Within PET-OMat-S (machine-learned potential), Sc3CoIn2 (P4/mmm) is found to have a formation energy of -0.44 eV per atom. Within r2SCAN+rVV10, Pb4ZnS4Se (R3m) is found to have a formation energy of -0.54 eV per atom. Within PBEsol, Ti2Nb4Ni5Ru (I4mm) is found to have a formation energy of -0.26 eV per atom. Ge3Si3C2 (R3m) was studied in MACE-MPA-0 (machine-learned potential), where its formation energy equals 0.40 eV per atom. Within PBEsol, BaAuAgSnGe (C2) is found to have a formation energy of -0.49 eV per atom. Within PBEsol, HfTaNi4Si4 (Cmmm) is found to have a formation energy of -0.70 eV per atom. InBNAs (R3m) was studied in OFR2, where its formation energy equals -0.21 eV per atom. Within LDA, Ni2AuGa (P4/mmm) is found to have a formation energy of -0.27 eV per atom.